Calculated properties

orthorhombic TaHoF8 in Cccm; r2SCAN; enthalpy of formation -3.86 eV atom⁻¹
hexagonal Ni4ZnO8 in P63mc; r2SCAN+U; enthalpy of formation -0.96 eV atom⁻¹
tetragonal In2TlKTeSe3 in P4/mbm; r2SCAN+rVV10; enthalpy of formation -0.83 eV atom⁻¹
tetragonal Pd8Hf in I4/mmm; r2SCAN; enthalpy of formation -0.46 eV atom⁻¹
rhombohedral Ga3Co8Mn4Si in R-3m; r2SCAN; enthalpy of formation -0.29 eV atom⁻¹
cubic InTi3N in Pm-3m; PBEsol; enthalpy of formation -0.98 eV atom⁻¹
cubic rhodium diphosphide in Pa-3; optB86b-vdW; enthalpy of formation -0.53 eV atom⁻¹
Tl2La2GeSiO8 in P21; r2SCAN; enthalpy of formation -2.62 eV atom⁻¹
YB2C2 in I4/mcm; r2SCAN; enthalpy of formation -0.52 eV atom⁻¹
Ru4GaGe3 in R3; r2SCAN+rVV10; enthalpy of formation -0.30 eV atom⁻¹
alpha-molybdenum diboride in P6/mmm; r2SCAN; enthalpy of formation -0.28 eV atom⁻¹ [measured: formation enthalpy -96.2 kJ/mol (hexagonal, 298 K)]
CuTe in P4/nmm; r2SCAN+rVV10; enthalpy of formation -0.07 eV atom⁻¹ [measured: CuTe (Pmmn): formation enthalpy -6 kcal/mol (298 K)]
monoclinic SrGe3Si4 in Cm; r2SCAN; enthalpy of formation -0.05 eV atom⁻¹
trigonal germanium ditelluride in P-3m1; r2SCAN+D4; enthalpy of formation 0.06 eV atom⁻¹
tetragonal Al2CuAgSe4 in I-42m; HSE06; enthalpy of formation -0.76 eV atom⁻¹
monoclinic Be5Si2N6 in C2; HSE06; enthalpy of formation -1.21 eV atom⁻¹
monoclinic NbTaN2 in Pm; r2SCAN; enthalpy of formation -1.35 eV atom⁻¹
hexagonal TaYN2 in P63/mmc; r2SCAN; enthalpy of formation -1.64 eV atom⁻¹
TiV2Pt6 in Immm; r2SCAN; enthalpy of formation -0.72 eV atom⁻¹
Nb2O3F3 in I213; r2SCAN+rVV10; enthalpy of formation -3.15 eV atom⁻¹
cubic CdBiBa2O6 in Fm-3m; r2SCAN+rVV10; enthalpy of formation -1.91 eV atom⁻¹
monoclinic Ti3K2O7 in P21/m; r2SCAN+U; enthalpy of formation -3.03 eV atom⁻¹
Pb3CdS4 in Pm-3m; r2SCAN+rVV10; enthalpy of formation -0.63 eV atom⁻¹
K2Li2Ba4Ag4Po3Te9 in Pmm2; r2SCAN; enthalpy of formation -1.08 eV atom⁻¹